crystal; space group; case; method; remark; result
MgHfTiO5; Amm2; (100) in-plane biaxial strain of -1%; SevenNet-0 (machine-learned potential); -; "energy relative to the unstrained cell 2.501 meV/atom; mean in-plane stress, positive in tension -3.216 GPa"
BaLiAgGeSe4; I-4; uniaxially strained by +1% along [001]; GGA-PBEsol; -; "energy relative to the unstrained cell 0.227 meV/atom; uniaxial stress, positive in tension 0.284 GPa"
CoNiSi4; R-3m; (10-10) in-plane biaxial strain of -0.5%; GFN1-xTB (tight binding); -; "energy relative to the unstrained cell 0.323 meV/atom; mean in-plane stress, positive in tension -0.774 GPa"
NaLaHf2O6; I-42m; (110) in-plane biaxial strain of +2%; r2SCAN meta-GGA; doubtful; energy relative to the unstrained cell 11.96 meV/atom
CuCo2AlO4; C2/m; (001) in-plane biaxial strain of +1%; PET-OMat-S (machine-learned potential); -; "energy relative to the unstrained cell 2.222 meV/atom; mean in-plane stress, positive in tension 3.489 GPa"
orthorhombic dicalcium germanide; -; -1.5% biaxial strain in (001), no Poisson relaxation; GGA-PBEsol; -; "energy relative to the unstrained cell 3.753 meV/atom; mean in-plane stress, positive in tension -1.364 GPa"
TaNb2WC2; P3m1; (0001) in-plane biaxial strain of -3%; MACE-MPA-0 (machine-learned potential); -; "energy relative to the unstrained cell 41.20 meV/atom; mean in-plane stress, positive in tension -17.12 GPa"
calcite-type gallium orthoborate; -; -1.5% strain along [1-100], no Poisson relaxation; PET-OMAD-S (machine-learned potential); -; "energy relative to the unstrained cell 2.551 meV/atom; uniaxial stress, positive in tension -6.388 GPa"
AgAsO3; C2/c; under +3.6% shear between [100] and [010]; GGA-PBE; -; "energy relative to the unstrained cell 0.453 meV/atom; shear stress 0.263 GPa"
WMoS4; -; sheet, -1% biaxial strain in its plane; DFT-LDA; -; "energy relative to the unstrained cell 3.266 meV/atom; mean in-plane stress, positive in tension -1.901 N/m"
NbWMo2S8; Cm; +2.4% strain along [010], no Poisson relaxation; PBE+D3(BJ); -; "energy relative to the unstrained cell 6.048 meV/atom; uniaxial stress, positive in tension 4.920 GPa"
L10 NiFe; P4/mmm; +1.5% biaxial strain in the (001) plane, other dimensions held; EAM (force field); -; "energy relative to the unstrained cell 4.467 meV/atom; mean in-plane stress, positive in tension 4.093 GPa"